Computed values

With r2SCAN+rVV10, we obtain for HfO2 in the tetragonal P42/nmc structure with La replacing 6.25% of the cations, charge-balanced by vacancies on 1.56% of the O sites (polar-phase (001) in-plane lattice, ε∥ = 0%, this phase in its lowest-energy epitaxial orientation, single quasirandom Hf30La2O63 supercell) (remark: the tetragonal cell is distorted, and is tetragonal only on average) a theoretical density of 10.123 g/cm³ and an effective frequency of the polar phonons of 254 cm^-1.
Calculations on Ag randomly substituted for Al in Al in No. 225 (concentration of 5.8 per 100 host sites) with PBEsol yield a calculated density of 3.24 g/cm³ and a ΔV/V0 vs. the defect-free crystal with equal site count (uncertainty ≥ 0.5 percentage points) of 0.1 %.
Calculations on antisite disorder in Al2Sc in Fd-3m (long-range order parameter 0.01, where 1 is ordered and 0 random) with PBEsol (remark: the lattice partly rebuilt itself on relaxing; a cell changed shape, which a film might not allow) yield a calculated density of 2.91 g/cm³ and a ΔV/V0 vs. the defect-free crystal with equal site count (uncertainty ≥ 0.5 percentage points) of 5.7 %.
Calculations on ZrO2 in the tetragonal P42/nmc structure with Ga replacing 12.5% of the cations, charge-balanced by vacancies on 3.12% of the O sites (polar-phase (111) in-plane lattice, ε∥ = 0%, this phase in its lowest-energy epitaxial orientation, single quasirandom Zr28Ga4O62 supercell) with r2SCAN+rVV10 (remark: the tetragonal cell is distorted, and is tetragonal only on average) yield a theoretical density of 5.922 g/cm³ and an effective frequency of the polar phonons of 265 cm^-1.
With PBEsol, we obtain for randomly placed Ti atoms on Al sites in RhAl in Pm-3m (2.8 per 100 lattice sites, or 6% of the Al sites) a calculated density of 8.23 g/cm³ and a ΔV/V0 vs. the defect-free crystal with equal site count (uncertainty ≥ 0.5 percentage points) of 0.9 %.
With rev-vdW-DF2, we obtain for solid Fe2(ptac)4(OEt)2 (molecular crystal, space group P-1, 1 formula unit per primitive cell) a crystal density of 1.442 g/cm³.
With r2SCAN+rVV10, we obtain for Pca2₁ HfO2 with 12.5% V on cation sites and 6.25% N on anion sites (0 GPa, Hf28V4O60N4 quasirandom supercell, single configuration) a theoretical density of 9.707 g/cm³ and an effective frequency of the polar phonons of 290 cm^-1.
With PBEsol, we obtain for Ge randomly substituted for Ir in Ir in No. 225 (concentration of 12.0 per 100 host sites) a calculated density of 20.8 g/cm³ and a ΔV/V0 vs. the defect-free crystal with equal site count (uncertainty ≥ 0.5 percentage points) of 0.6 %.
Calculations on V randomly substituted for Ni in NiSi in No. 62 (defect concentration 24% on the Ni sublattice, 12.0 per 100 sites overall, FM starting configuration) with PBEsol (remark: a cell changed shape, which a film might not allow) yield a calculated density of 5.76 g/cm³ and a ΔV/V0 vs. the defect-free crystal with equal site count (uncertainty ≥ 0.5 percentage points) of 3.5 %.
Calculations on V randomly substituted for W in W in No. 229 (concentration of 25.0 per 100 host sites) with PBEsol yield a calculated density of 16.8 g/cm³ and a ΔV/V0 vs. the defect-free crystal with equal site count (uncertainty ≥ 0.5 percentage points) of -4.0 %.
Calculations on Al,Sc-codoped t-HfO2 (P42/nmc) with 3.12% Al and 3.12% Sc on the cation sublattice and 1.56% of O sites vacant for charge compensation (0 GPa, Hf30AlScO63 quasirandom supercell, single configuration) with r2SCAN+rVV10 (remark: the tetragonal cell is distorted, and is tetragonal only on average) yield a theoretical density of 10.094 g/cm³ and an effective frequency of the polar phonons of 244 cm^-1.
With rev-vdW-DF2, we obtain for solid-phase SeOF2 (molecular crystal, space group Pca21, 4 formula units per primitive cell) (remark: the crystal's bond lengths may be wrong, to judge by measurements) a crystal density of 3.453 g/cm³, a length of the shortest crystallographic axis of 5.506 Å, a median of the three unit-cell edge lengths of 6.112 Å, a largest lattice constant of 7.600 Å and a wavenumber of the lowest-lying optical phonon at the Brillouin zone center of 38 cm^-1.
Calculations on Ag randomly substituted for Mo in Mo in No. 229 (concentration of 12.0 per 100 host sites) with PBEsol yield a calculated density of 10.5 g/cm³ and a ΔV/V0 vs. the defect-free crystal with equal site count (uncertainty ≥ 0.5 percentage points) of 1.0 %.
Calculations on ZrO2:Ca,Nb (6.25 and 12.5 cat%, respectively) in the monoclinic P21/c phase (0 GPa, Zr26Nb4Ca2O64 quasirandom supercell, single configuration) with r2SCAN+rVV10 yield a theoretical density of 5.726 g/cm³ and an effective frequency of the polar phonons of 340 cm^-1.
Calculations on solid Os(C12H13)(C5Me5) (C12H13 has SMILES CC1(C)C=CC=C2C=CC=C[C-]21) (molecular crystal, space group P21/c, 4 formula units per primitive cell, hypothetical packing copied from the Ru analogue) with rev-vdW-DF2 yield a crystal density of 1.787 g/cm³ and a unique-axis length of 8.481 Å.
Calculations on randomly placed Zr vacancies in Zr3Al in Pm-3m (5.8 per 100 lattice sites, or 8% of the Zr sites) with PBEsol yield a calculated density of 5.90 g/cm³ and a ΔV/V0 vs. the defect-free crystal with equal site count (uncertainty ≥ 0.5 percentage points) of -3.0 %.
Calculations on Ag randomly substituted for Al in AlNi in No. 221 (concentration 12% on the aluminum sublattice, 6.1 per 100 sites overall) with PBEsol yield a calculated density of 6.67 g/cm³ and a ΔV/V0 vs. the defect-free crystal with equal site count (uncertainty ≥ 0.5 percentage points) of 2.0 %.
Calculations on Ga- and V-codoped o-ZrO2 (Pca2₁), Ga at 9.38% and V at 9.38% of the cation sublattice (0 GPa, Zr26Ga3V3O64 quasirandom supercell, single configuration) with r2SCAN+rVV10 (remark: the polar phase is strongly distorted) yield a theoretical density of 5.813 g/cm³ and an effective frequency of the polar phonons of 252 cm^-1.
With rev-vdW-DF2, we obtain for solid C12H36AsClN2Si4 (SMILES C[Si](C)(C)N([As](Cl)N([Si](C)(C)C)[Si](C)(C)C)[Si](C)(C)C) (molecular crystal of Pbca symmetry, primitive cell containing 8 formula units) a crystal density of 1.291 g/cm³, a length of the shortest crystallographic axis of 13.045 Å, a median of the three unit-cell edge lengths of 16.503 Å and a largest lattice constant of 20.612 Å.
With PBEsol, we obtain for antisite disorder in Ni3Al in Pm-3m (long-range order parameter 0.74, where 1 is ordered and 0 random, begun with parallel moments) a calculated density of 7.70 g/cm³ and a ΔV/V0 vs. the defect-free crystal with equal site count (uncertainty ≥ 0.5 percentage points) of 0.8 %.
Calculations on solid Ce(dmap)4 (molecular crystal, P6122, Z = 6 (primitive cell)) with rev-vdW-DF2 yield a crystal density of 1.391 g/cm³, a lattice constant a of 9.896 Å and a lattice constant c of 46.333 Å.
Calculations on HfO2:Y,W (6.25 and 3.12 cat%, respectively) in the monoclinic P21/c phase (0 GPa, Hf29Y2WO64 quasirandom supercell, single configuration) with r2SCAN+rVV10 yield a theoretical density of 9.871 g/cm³ and an effective frequency of the polar phonons of 339 cm^-1.
Calculations on C randomly substituted for Ru in RuSi in No. 221 (concentration 12% on the ruthenium sublattice, 6.1 per 100 sites overall) with PBEsol (remark: the lattice partly rebuilt itself on relaxing) yield a calculated density of 7.86 g/cm³ and a ΔV/V0 vs. the defect-free crystal with equal site count (uncertainty ≥ 0.5 percentage points) of 0.9 %.
With PBEsol, we obtain for site-exchange disorder in AlNb3 in No. 223 (LRO parameter 0.00, ordered = 1, random = 0) a calculated density of 7.23 g/cm³ and a ΔV/V0 vs. the defect-free crystal with equal site count (uncertainty ≥ 0.5 percentage points) of 1.9 %.